Calculated properties

According to r²SCAN+U, barium lanthanum manganese oxide (Ba2La2Mn4O11) in Cmmm, No. 65 (T/K = 300) has a cubic-to-harmonic force ratio in percent at classical thermal displacements of 16, a 100 × τ_4ph⁻¹/τ_total⁻¹ for heat-carrying modes of 6 and a tunnelling contribution as a percentage of thermal conductivity of 12. According to DFT (r2SCAN), SrRuTeO6 in P312, No. 149 (T/K = 300) has a cubic-to-harmonic force ratio in percent at classical thermal displacements of 15, a 100 × τ_4ph⁻¹/τ_total⁻¹ for heat-carrying modes of 4 and a tunnelling contribution as a percentage of thermal conductivity of 5. At the DFT (r2SCAN) level, dicalcium ruthenate in Pbca, No. 61 (T/K = 300) shows a cubic-to-harmonic force ratio in percent at classical thermal displacements of 17, a 100 × τ_4ph⁻¹/τ_total⁻¹ for heat-carrying modes of 4 and a tunnelling contribution as a percentage of thermal conductivity of 8. According to DFT (r2SCAN), YBiV2O8 in I-4m2 (at 600 K) has a cubic-to-harmonic force ratio in percent at classical thermal displacements of 20, a 100 × τ_4ph⁻¹/τ_total⁻¹ for heat-carrying modes of 19 and a tunnelling contribution as a percentage of thermal conductivity of 30. At the DFT (r2SCAN) level, Sn7GeO16 in Immm (at 600 K) shows a cubic-to-harmonic force ratio in percent at classical thermal displacements of 18 and a 100 × τ_4ph⁻¹/τ_total⁻¹ for heat-carrying modes of 7. At the DFT (r2SCAN) level, double perovskite LiLa2SbO6 (T/K = 300) shows a cubic-to-harmonic force ratio in percent at classical thermal displacements of 15, a 100 × τ_4ph⁻¹/τ_total⁻¹ for heat-carrying modes of 7 and a tunnelling contribution as a percentage of thermal conductivity of 14. According to DFT (r2SCAN), Na2ZnGeO4 in Pc, No. 7 (T/K = 600) has a cubic-to-harmonic force ratio in percent at classical thermal displacements of 27, a 100 × τ_4ph⁻¹/τ_total⁻¹ for heat-carrying modes of 16 and a tunnelling contribution as a percentage of thermal conductivity of 18. At the DFT (r2SCAN) level, holmium tin oxide pyrochlore (T/K = 300) shows a cubic-to-harmonic force ratio in percent at classical thermal displacements of 13, a 100 × τ_4ph⁻¹/τ_total⁻¹ for heat-carrying modes of 16 and a tunnelling contribution as a percentage of thermal conductivity of 16. According to r²SCAN+rVV10, rubidium lithium selenide (RbLiSe) in P4/nmm, No. 129 (T/K = 300) has a cubic-to-harmonic force ratio in percent at classical thermal displacements of 22, a 100 × τ_4ph⁻¹/τ_total⁻¹ for heat-carrying modes of 13 and a tunnelling contribution as a percentage of thermal conductivity of 4. At the DFT (r2SCAN) level, strontium technetium oxide (Sr2TcO4) in I4/mmm, No. 139 (T/K = 600) shows a cubic-to-harmonic force ratio in percent at classical thermal displacements of 21, a 100 × τ_4ph⁻¹/τ_total⁻¹ for heat-carrying modes of 22 and a tunnelling contribution as a percentage of thermal conductivity of 15. According to DFT (r2SCAN), Mg2OSe in Pmmn (at 600 K) has a cubic-to-harmonic force ratio in percent at classical thermal displacements of 21, a 100 × τ_4ph⁻¹/τ_total⁻¹ for heat-carrying modes of 15 and a tunnelling contribution as a percentage of thermal conductivity of 12. According to DFT (r2SCAN), scheelite lanthanum orthoniobate (T/K = 300) has a cubic-to-harmonic force ratio in percent at classical thermal displacements of 15, a 100 × τ_4ph⁻¹/τ_total⁻¹ for heat-carrying modes of 4 and a tunnelling contribution as a percentage of thermal conductivity of 14.